Computed values

Ba2PdGe2 (C2/m) by r²SCAN -> ρλ figure of merit along the worst transport axis 206 ×10⁻¹⁶ Ω m²
Zr9Mo4Pd (P63/mmc) by r²SCAN -> Zr 4d partial density of states at the Fermi level per eV per Zr atom 0.91, Mo 4d partial density of states at the Fermi level per eV per Mo atom 0.82, Pd 4d partial density of states at the Fermi level per eV per Pd atom 0.17
MgPd2Ga2 (P4/mbm) by r²SCAN -> enthalpy of formation -0.6 eV atom⁻¹
Na2BrF8 (C2/m) by r2SCAN shifted to the HSE06 gap -> refractive index at 589 nm in a direction 24° from the a axis 1.61, refractive index for 589 nm light polarised parallel to the b-axis 1.62, refractive index (589 nm, 46° from c) 1.82